DFT results

Within SevenNet-l3i5 (machine-learned potential), the (11-20) surface of rhombohedral Ga₅Sb₄Bi (space group #160) (slab thickness = 6.6 Å) is found to have a surface energy of 0.34 J/m2.
Within PBE, the (010) surface of monoclinic Bi₄PO₄Cl (space group #12) (slab thickness = 5.8 Å) is found to have a surface energy of 0.54 J/m2.
Within PET-OMat-S (machine-learned potential), the (0001) surface of layered hexagonal AlN (space group P63/mmc) (6.3 Å film) is found to have a surface energy of 0.76 J/m2.
Within MACE-MPA-0 (machine-learned potential), the (100) surface of tetragonal Mg₂SnSiN₄ (space group #82) (slab thickness = 7.1 Å) is found to have a surface energy of 2.70 J/m2.
Within PW91, the (100) surface of tetragonal tin monophosphide (slab thickness = 11.5 Å) (remark: doubtful: it includes the strain energy of another functional's geometry) is found to have a surface energy of 0.50 J/m2.
Within PBEsol, the (100) surface of C54-titanium disilicide (slab thickness = 3.6 Å) is found to have a surface energy of 2.18 J/m2.
The (0001) surface of trigonal Au₂Ag (space group #164) (slab thickness = 14.1 Å) was studied in r2SCAN+rVV10 (remark: doubtful: it includes the strain energy of another functional's geometry), where its surface energy equals 1.04 J/m2.
The (11-20) surface of trigonal ordered InAs₀.₅Sb₀.₅ (space group #156) (slab thickness = 4.5 Å) was studied in LDA (remark: doubtful: it includes the strain energy of another functional's geometry), where its surface energy equals 0.42 J/m2.
Within PBEsol, the (001) surface of rock salt titanium nitride (space group #225) (slab thickness = 6.3 Å) is found to have a surface energy of 1.48 J/m2.
The (110) surface of cubic Ni₂InSn (space group #225) (slab thickness = 6.7 Å) was studied in PBE, where its surface energy equals 0.61 J/m2.
The (010) surface of orthorhombic indium monoselenide (space group #58) (slab thickness = 5.6 Å) was studied in SCAN (remark: doubtful: it includes the strain energy of another functional's geometry), where its surface energy equals 0.66 J/m2.
Within PW91, the (111) surface of CaSr3 (space group Pm-3m) (3.4 Å film) is found to have a surface energy of 0.51 J/m2.
Within PBE+D3, the (10-10) surface of B4 zinc oxide (slab thickness = 14.2 Å) (remark: doubtful: it includes the strain energy of another functional's geometry) is found to have a surface energy of 1.13 J/m2.
The (001) surface of rock salt tin selenide (space group #225) (slab thickness = 8.9 Å) was studied in SevenNet-l3i5 (machine-learned potential), where its surface energy equals 0.21 J/m2.
The (111) surface of Cu3Au-type PdAu₃ (slab thickness = 9.5 Å) was studied in PBE (remark: doubtful: the reference from which the result counts may be unsound), where its surface energy equals 0.87 J/m2.
The (100) surface of CdHg4Te5 (space group I-4m2) (4.7 Å film) was studied in SevenNet-l3i5 (machine-learned potential), where its surface energy equals 0.07 J/m2.
The (110) surface of tetragonal CoCu₂ (space group #139) (slab thickness = 3.5 Å) was studied in r²SCAN (remark: doubtful: it includes the strain energy of another functional's geometry), where its surface energy equals 1.93 J/m2.
The (001) surface of MgCuAl2 (space group Cmcm) (3.5 Å film) was studied in r²SCAN, where its surface energy equals 1.59 J/m2.
The (110) surface of B2 rhodium aluminide (space group #221) (slab thickness = 10.6 Å) was studied in PBE, where its surface energy equals 1.75 J/m2.
The (10-10) surface of trigonal MgZn₅O₆ (space group #157) (slab thickness = 14.6 Å) was studied in PBEsol, where its surface energy equals 1.06 J/m2.
The (100) surface of monoclinic HfTiMo₂Si₄ (space group #12) (slab thickness = 12.5 Å) was studied in PET-OMAD-S (machine-learned potential), where its surface energy equals 2.40 J/m2.
Within PET-OMat-S (machine-learned potential), the (010) surface of monoclinic GST (space group #8) (slab thickness = 6.0 Å) is found to have a surface energy of 0.06 J/m2.
Within PBEsol, the (11-20) surface of rhombohedral sodium bismuth sulfide (space group #166) (slab thickness = 6.0 Å) is found to have a surface energy of 0.69 J/m2.
The (11-20) surface of rhombohedral ordered Mg₀.₄Zn₀.₆S (space group #160) (slab thickness = 5.8 Å) was studied in PET-MAD-S 1.6 (machine-learned potential), where its surface energy equals 0.60 J/m2.
The (100) surface of triclinic Li₉Al₄ (space group #2) (slab thickness = 4.3 Å) was studied in PET-MAD-S 1.6 (machine-learned potential), where its surface energy equals 0.79 J/m2.
Within PBE, the (110) surface of β-LiPb (space group #221) (slab thickness = 12.4 Å) is found to have a surface energy of 0.43 J/m2.
Within PBE, the (100) surface of orthorhombic PtNiSi₂ (space group #31) (slab thickness = 5.2 Å) is found to have a surface energy of 1.61 J/m2.
The (11-20) surface of rhombohedral Zn₅S₂Se₂Te (space group #160) (slab thickness = 6.0 Å) was studied in MACE-MPA-0 (machine-learned potential), where its surface energy equals 0.27 J/m2.
Within PBEsol, the (010) surface of orthorhombic BeZn₂S₂Te (space group #44) (slab thickness = 5.9 Å) (remark: doubtful: it includes the strain energy of another functional's geometry) is found to have a surface energy of 0.63 J/m2.
The (11-20) surface of hexagonal TaInS₂ (space group #187) (slab thickness = 4.9 Å) was studied in CHGNet 0.3.0 (machine-learned potential), where its surface energy equals 0.71 J/m2.
Within PET-OMAD-S (machine-learned potential), the (010) surface of ZrTiNbN3 (space group Imm2) (6.6 Å film) is found to have a surface energy of 1.22 J/m2.
Within PBE, the (0001) surface of hexagonal Mn₃Sn (space group #194) (slab thickness = 4.3 Å) is found to have a surface energy of 1.39 J/m2.